First-principles data

## Zn2AuInO4 (P-6m2)
DFT-r2SCAN results
volume: 13.2 Å³ per atom

## TaCr2AlC2 (P63/mmc)
DFT-r2SCAN results
net magnetic moment: 0.65 μB per atom